Simulation summary

formula; symmetry; system; theory; remark; result
post-reaction complex of the abstraction IrF6 + SiH3 → IrF5 + SiH3F in the gas phase; -; on the triplet surface; ωB97M-V//ωB97X-D3(BJ); "not checked against measurements; strong spin-orbit coupling is left out"; relative enthalpy ΔH at 298 K (isolated reactants taken as zero) -434.2 kJ mol⁻¹
dissociative attachment process e + CF3CF2CH3 → H⁻ + CF3CF2CH2 in the gas phase; -; parent molecule: 1,1,1,2,2-pentafluoropropane; B2GP-PLYP-D3(BJ)//ωB97X-D3(BJ); not checked against measurements; minimum energy thermochemically required for the reaction at 0 K 3.88 eV
the gas-phase ion-pair formation e⁻ + MgBr(OH) → Mg(OH)⁺ + Br⁻ + e⁻; -; -; CCSD(T)//ωB97X-D3(BJ); not checked against measurements; minimum energy thermochemically required for the reaction at 0 K 8.30 eV
ZnGaInO4; P2/m; substitutional osmium impurity at the gallium site, row-ordered Ga/Zn, charge state +2, S = 1/2, approximate Cs symmetry; HSE06; -; "integrated spin density summed over all Ga sites 0.00 electrons; integrated spin density summed over all In sites 0.01 electrons; integrated spin density summed over all O sites 0.31 electrons; integrated spin density summed over all Os sites 0.68 electrons; integrated spin density summed over all Zn sites 0.01 electrons"
dimerized Si(100) (2×1) with a monolayer of H, one on each dimer atom; -; "C atom (in C9H24HfN3; bonded to 3 H and C; one of 3 alike) of the adsorbed product of the step Si-H* + Hf(NEtMe)4 → Si-Hf(NEtMe)3* + HNEtMe, adsorbed at a surface density of 0.85 × 10¹⁴ per cm²"; HSE06 ΔSCF on r2SCAN+rVV10 geometries; "its lab check passed, but had no case like this; the product may have lower forms"; C 1s core ionization energy (relative to the vacuum level of the surface with no adsorbate, calibrated using one experimental peak) 290.09 eV
Al(CH3)2Cl···SiH3Cl product complex formed by gas-phase ligand exchange between AlH(CH3)2 and SiH2Cl2; -; S = 0; r2SCAN-D4//ωB97X-D3(BJ); not checked against measurements; relative enthalpy ΔH at 298 K (isolated reactants taken as zero) -112.5 kJ mol⁻¹
bare, unpassivated (001) surface of the C54 polymorph of TiSi2; -; "Si atom (in Cl2HSi; bonded to H and 2 Cl, and to Si of the surface) of reacted SiHCl3 (split into Cl2HSi (on Si and Ti) and Cl (on Ti)), adsorbed at a surface density of 0.64 × 10¹⁴ per cm²"; r2SCAN+rVV10; "the thin slab distorts; the surface is metastable, as it has a lower form; other products may be lower"; "bonded Si–H distance 1.48 Å; bonded Si–Cl distance 2.16 Å; Si–Si_surf bond length 2.33 Å; perpendicular height above the outermost heavy atom of the adsorbate-free substrate 2.3 Å"
Ruddlesden-Popper Sr5Ti4O13; -; (001) film clamped to the lattice of SrMoO3, space group Cmc21; PBEsol; not checked against measurements; "lowest zone-centre optical mode frequency (44-atom cell, LO–TO splitting neglected) 44 cm-1; ω_max(Γ) (optical modes, 44-atom cell, no LO-TO splitting) 805 cm-1"
polar orthorhombic (Pca21) HfO2 with Ba on 9.38% of the cation sites and compensating vacancies on 4.69% of the O sites; -; stress-free, one quasi-random Hf29Ba3O61 cell, single domain, axis 1 the long one and 3 along the polarization as counted from fluorite; PBEsol; "not checked against measurements; a more distorted form of the stress-free polar phase is lower"; "second-order elastic constant C44 75 GPa; second-order elastic constant C55 69 GPa; second-order elastic constant C66 95 GPa"
gaseous HfCl4(NH3); -; name: amminetetrachlorohafnium; binary-encounter-Bethe (BEB) theory on Hartree-Fock orbitals with an ωB97M-V threshold; "not checked against measurements; Hartree-Fock's electronic state may differ from DFT's"; "maximum total electron-impact ionization cross section 18.6 Å²; electron kinetic energy at the ionisation cross-section peak (E_peak) 72 eV"
the aqueous cleavage of the Si-N bond of Si(NHSiH3)F2-NHSiH3 (a cluster model of silicon nitride) by HF; -; 3 further explicit waters, etchant at 1 mol/L, an alternative to the lowest path found, associative path; ωB97M-V/C-PCM//B3LYP-D4; "this method missed its lab check; ωB97M-V's Si-N barriers are far below those from measured etch rates"; maximum Gibbs energy rise from the reactants or any minimum to a later transition state at 25 °C 48.0 kJ mol⁻¹
amorphous In-Zn oxide (In:Zn = 1:3); -; "14 O atoms (those within 4 Å of the defect) at an O vacancy holding one H (charge +1; as H on metal; the missing O was bonded to 1 In and 3 Zn; nearest metals Zn at 1.9 Å, Zn at 2.0 Å, In at 2.3 Å, Zn at 2.4 Å and Zn at 3.1 Å)"; r2SCAN; "not checked against measurements; a learned potential made the glass; without the cell's charged background, about 0.2 eV higher per unit of positive charge"; mean O 1s binding energy shift in the initial-state approximation, relative to the same atoms without the defect 0.15 eV
substrate-free ZrO2 film with a thickness of 8 cation layers, cut parallel to the (011) plane of the polar Pca21 crystal; -; Ps along c, 1 × (F⁻ on the + face, H⁺ on the − face) adsorbed per cell of area 38 Å²; r2SCAN+rVV10; not checked against measurements; "ECoN in cation layer 1 (numbered from the positive face of the polarization) 5.5; ECoN in cation layer 2 (numbered from the positive face of the polarization) 6.5; ECoN in cation layer 3 (numbered from the positive face of the polarization) 6.8; ECoN in cation layer 4 (numbered from the positive face of the polarization) 6.7; ECoN in cation layer 5 (numbered from the positive face of the polarization) 6.7; ECoN in cation layer 6 (numbered from the positive face of the polarization) 6.7"
gaseous MoMe(CO)2; -; name: dicarbonyl(methyl)molybdenum; ωB97M-V//ωB97X-D3(BJ); -; "Mo(4d) character of the hole left by vertical ionisation 69 %; O(2p) character of the hole left by vertical ionisation 14 %; C(2p) character of the hole left by vertical ionisation 11 %; root-mean-square (RMS) radius of the orbital from which the electron is removed in vertical ionization 1.7 Å"
dissociation of SiHCl* into SiCl* and H* on Si-terminated hexagonal MoSi2(10-11); -; -; harmonic transition-state theory on RPBE//rev-vdW-DF2; "an earlier saddle may be higher; no saddle was found on the path"; "log10 of the forward rate coefficient in s⁻¹ at 200 °C 13.0; log10 of the forward rate coefficient in s⁻¹ at 300 °C 13.1; log10 of the forward rate coefficient in s⁻¹ at 400 °C 13.1; log10 of the reverse rate coefficient in s⁻¹ per surface site at 300 °C, for unit coverages of the reacting species 8.7"
the reaction CH3C(CH2)OH* → CH3C(CH)OH* + H* on Ir(111); -; -; RPBE//rev-vdW-DF2; not checked against measurements; energy of reaction with all species adsorbed separately -0.02 eV
hydroxylated m-HfO2(-111) with terminal and bridging OH coverages of 2.3 and 2.3 nm⁻²; -; "surface Hf atom (bonded to 6 O, and to Co of the adsorbate; 1.6 Å below the adsorbate-free surface's top heavy atom) beside intact adsorbed CoCp(CO)2, adsorbed at a surface density of 0.76 × 10¹⁴ per cm²"; HSE06 ΔSCF on r2SCAN+rVV10 geometries; "its lab check passed, but had no case like this; a bond of the surface opens; less sure, as electrons probably drifted into a level that the hole pulls down; less sure for a transition metal in a compound"; hafnium 4f7/2 core-electron binding energy shift (ΔCEBE) from the same level in the substrate 0.09 eV
atomic H adsorbed on clean Au(111); -; adsorbate surface density 0.86 × 10¹⁸ m⁻²; r2SCAN+rVV10; the real surface's reconstruction is left out; "deformation energy of the substrate 0.07 eV; interaction energy (E_int) of the distorted fragments, adsorbate and surface -2.33 eV; nonlocal dispersion component of E_ads -0.04 eV; ΔZPE_ads 0.13 eV; highest harmonic ν̃ of the adsorbate 807 cm-1"
amorphous WO3 with 4.1 OH per nm² (a model of tungsten's native oxide); -; "reaction [C2H3O2]* + MoO2Cl2 → Cl* + [C2H3O2]MoO2Cl at a full inhibitor layer of acetic acid (bound by AcOH + OH* → C2H3O2* + H2O; 3.4 per nm²), 1.46 nm² cell"; r2SCAN+rVV10; one patch of a glass that a learned potential made; "Bader charge on the reacting W atom in the transition state 3.03 e; Bader charge on the reacting O atom in the transition state -1.25 e; Bader charge on the reacting Mo atom in the transition state 2.53 e; Bader charge on the reacting Cl atom in the transition state -0.56 e"
N in place of one Cu atom 3.7 Å below the Cu(110) surface; -; N relaxes off the site; r2SCAN+rVV10 on rescaled rev-vdW-DF2 geometries; the same calculation in rev-vdW-DF2 missed its lab check on pure metals; reaction energy of N-for-Cu substitution by NH3 gas, with 3/2 H2(g) and solid Cu as by-products 3.72 eV
Ru; P6_3/mmc; Te_Ru at the (0001) I1 stacking fault; r2SCAN; -; "QTAIM charge of Te in the site adjacent to the fault plane 0.10 e; dNN(Te), site closest to fault plane 2.726 Å; Q_Bader(Te), far from the fault 0.17 e; nearest-neighbor distance of Te far from the fault 2.7 Å; relaxation volume Ω_rel in the bulk-like region distant from the fault 6.2 Å^3"
α-quartz SiO2; P3_221; boron interstitial defect, charge -1, C1 symmetry, local vibrational mode: the 2nd highest of 2, an asymmetric Si-B-Si stretch, in a phonon gap; r2SCAN; -; "kinetic energy distribution (KED) fraction for the B atom in the defect 0.69; fraction of the mode's kinetic energy on a Si atom 1.96 Å from the defect's B atom 0.13; fraction of the mode's kinetic energy on a Si atom 1.97 Å from the defect's B atom 0.08; vibration angle of the defect's B atom with respect to the c-axis 64 deg"
decomposition step of surface-bound cyclic CCCH2CHCHCCH2CH to cyclic CCCH2CHCHCCHCH plus adsorbed H on Rh(111); -; -; RPBE//rev-vdW-DF2; not checked against measurements; energy of reaction with all species adsorbed separately -0.19 eV
gaseous Rh(NH3); -; name: amminerhodium; CCSD(T)//ωB97X-D3(BJ); "not checked against measurements; spin-contaminated; more diffuse functions might bind the anion more; the ion is at best metastable"; anion VDE 0.39 eV
4H-SiC(0001), with one H on each top Si atom, after adsorbing 4.1 H per nm²; -; reaction 1/2 H2(g) → H(surface), 0.98 nm² cell; rev-vdW-DF2//r2SCAN+rVV10; "r2SCAN+rVV10 missed its lab check on metals; a rebuilt layer, which a real surface needn't reach; on the hexagonally stacked one of this polytype's two terraces"; "coverage-averaged reaction energy, 0 → this coverage 0.45 eV; mean ΔE_rxn from 2.0 nm⁻² up to this coverage 0.22 eV"
aqueous cleavage of the Hf-O bond of Hf(OH)3-OAl(OH)2(H2O) (a cluster model of doped or mixed HfO2) by water; -; hydrolysis in pure water, 3 additional explicit water molecules; ωB97M-V/C-PCM//B3LYP-D4; "this method missed its lab check; the metal has fewer neighbors than in many solids, so may react far more easily than its film; the metal may hold too few waters; ωB97M-V's barriers on metals are below measured ones; forms with a further bridge, which can be much lower, were left out"; "maximum Gibbs energy rise from the reactants or any minimum to a later transition state at 25 °C 84.2 kJ mol⁻¹; base-10 logarithm of the per-bond Eyring rate (s⁻¹) in neat water at 25 °C -2.0"
gaseous Hf(C6H7N2)2(NMe2)2 (C6H7N2 has SMILES CN=c1cccc[n-]1); -; from the crystal with space group Fdd2, 2 formula units per primitive cell, hypothetical packing copied from the Ti analogue; rev-vdW-DF2; -; "dipole moment magnitude 1.52 D; mean r(Hf–N) 2.194 Å"
amorphous Al2O3 with 7.2 OH per nm²; -; C atom (bonded to H and 2 O) of intact adsorbed HCOOH, coverage 0.90 per nm²; r2SCAN ΔSCF on r2SCAN+rVV10 geometries; "not checked against measurements; one small patch, and a learned potential made the glass; the surface is metastable, as it has a lower form; at best metastable, as a reacted form is lower"; initial-state part of the C 1s shift (relative to C bonded to H and 2 O in gaseous HCOOH) 1.09 eV
reaction SnH3(NCO)(g) → SnH3(g) + NCO(g); -; -; r2SCAN-D4//ωB97X-D3(BJ); not checked against measurements; BDE at 0 K 3.72 eV
the gas-phase reaction B2H6 → 2 BH3; -; -; a collision-limit estimate on CCSD(T)//PBE0-D3(BJ); not checked against measurements; "upper limit of log10 k∞ (k∞ in s⁻¹) at 200 °C -0.3; upper limit of log10 k∞ (k∞ in s⁻¹) at 300 °C 2.8; upper limit of log10 k∞ (k∞ in s⁻¹) at 400 °C 4.9"
a-Si3N4 with 4.3 NH2/nm² and 4.3 NH/nm²; -; "O atom (in C5HF6O2, which has no bond to the surface; bonded to C; accepting an H bond from N; one of 2 alike) of reacted hexafluoroacetylacetone (enol) (split into C5HF6O2 (with no bond to the surface) and H (on N)), adsorbed at a surface density of 0.86 × 10¹⁴ per cm²"; r2SCAN ΔSCF on r2SCAN+rVV10 geometries; "its lab check passed, but had no case like this; one small patch, and a learned potential made the glass; the surface is metastable, as it has a lower form; other products may be lower"; O 1s core ionization energy (relative to the vacuum level of the surface with no adsorbate, calibrated using one experimental peak) 535.23 eV
gaseous GeF2(NH2); -; name: amidodifluorogermanium; PBE0-D3(BJ)//ωB97X-D3(BJ); not checked against measurements; "vertical ionization energy 9.63 eV; adiabatic ionisation potential (AIP) 8.53 eV; EA_vert 1.88 eV; electron affinity E(optimized neutral) − E(optimized anion) 2.68 eV; anion VDE 3.42 eV"